compound	symmetry	system	functional	remark	result
Pd5TlP	P4/mmm	r2SCAN structure	LAK	-	G/A (ballistic) across (001) 0.276 ×10¹⁵ S/m²; G/A (ballistic) across (100) 0.197 ×10¹⁵ S/m²; G/A (ballistic) across (110) 0.213 ×10¹⁵ S/m²; G/A (ballistic) across (101) 0.218 ×10¹⁵ S/m²; G/A (ballistic) across (111) 0.220 ×10¹⁵ S/m²
amorphous phase of In-Ga-Zn-O with 4:2:3 cation stoichiometry	-	O atom (bonded to 4 Zn; 2.77 Å from the defect) at interstitial H (charge -1; as H on metal; nearest metals Zn at 1.8 Å, In at 1.9 Å, Zn at 3.0 Å, Zn at 3.1 Å and In at 3.2 Å)	LAK on r2SCAN geometries	such values missed their lab check; a learned potential made the glass; usually not the lowest form at this charge	¹⁷O quadrupolar coupling constant C_Q 2.48 MHz